Calculations on a defect pair of an oxygen-site vacancy and substitutional copper on the zinc site (VO–CuZn) in zinc oxide (charge 0, spin 1/2, about Cs symmetry, nucleus: Cu with 3 O at 1.91 to 1.95 Å, part of the defect and with the most spin) with DFT-HSE06 (remark: transition-metal guests' couplings missed their lab check; this charge is never the stable one; much of the isotropic part may be the PAW potential's error; the orbital term is left out, and may be large) yield a ⁶³Cu principal hyperfine coupling constant (smallest in magnitude) of -130 MHz, a ⁶³Cu principal hyperfine coupling constant (intermediate in magnitude) of 203 MHz, a principal value of A(⁶³Cu) with the largest magnitude of -771 MHz and a core spin-polarization contribution to A_iso(⁶³Cu) of -235 MHz.
With DFT-HSE06, we obtain for substitutional copper on the germanium site (CuGe) in rutile germanium dioxide (P42/mnm) (charge -2, spin 1/2, about C2h symmetry, nucleus: Cu with 6 O at 1.95 to 2.05 Å, part of the defect and with the most spin) (remark: transition-metal guests' couplings missed their lab check; much of the isotropic part may be the PAW potential's error; the orbital term is left out, and may be large) a ⁶³Cu principal hyperfine coupling constant (smallest in magnitude) of -272 MHz, a ⁶³Cu principal hyperfine coupling constant (intermediate in magnitude) of 311 MHz, a principal value of A(⁶³Cu) with the largest magnitude of -768 MHz and a core spin-polarization contribution to A_iso(⁶³Cu) of -248 MHz.
With DFT-HSE06, we obtain for substitutional copper on the yttrium site (CuY) in bixbyite yttrium oxide (charge +1, spin 1/2, on the Y site with 6 O at a mean 2.28 Å, about C1 symmetry, nucleus: Cu with 4 O at 1.86 to 1.91 Å, part of the defect, 3.23 Å from the atom with the most spin) (remark: transition-metal guests' couplings missed their lab check) a ⁶³Cu principal hyperfine coupling constant (smallest in magnitude) of 2.63 MHz, a ⁶³Cu principal hyperfine coupling constant (intermediate in magnitude) of -5.00 MHz, a principal value of A(⁶³Cu) with the largest magnitude of -9.27 MHz and a core spin-polarization contribution to A_iso(⁶³Cu) of 0.40 MHz.